Simulation summary

When a free-standing (110) film of 5 cation layers cut from polar orthorhombic (Pmn21) HfO2 (indexed on a 3.4 × 5.1 × 3.8 Å cell, with 2 × (O replaced by NH) on each face per 47 Å² cell) is calculated with r²SCAN+rVV10 (remark: not checked against measurements), the average bond length in cation layer 1 from the surface (averaged over both surfaces) is 2.126 angstrom, the average bond length in cation layer 2 from the surface (averaged over both surfaces) is 2.130 angstrom and the average bond length in cation layer 3 from the surface (averaged over both surfaces) is 2.128 angstrom.
We ran r²SCAN+rVV10 on a free-standing (011) film of 8 cation layers cut from polar orthorhombic (Pca21) ZrO2 (polar axis c, with 1 × (3 O replaced by 2 N) on each face per 38 Å² cell) (remark: not checked against measurements; it may have no barrier to the lower form; only metastable) and found that its average bond distance in metal layer 1 counting from the positively polarised surface is 2.082 angstrom, its average bond distance in metal layer 2 counting from the positively polarised surface is 2.176 angstrom, its average bond distance in metal layer 3 counting from the positively polarised surface is 2.164 angstrom, its average bond distance in metal layer 4 counting from the positively polarised surface is 2.134 angstrom, its average bond distance in metal layer 5 counting from the positively polarised surface is 2.132 angstrom and its average bond distance in metal layer 6 counting from the positively polarised surface is 2.152 angstrom.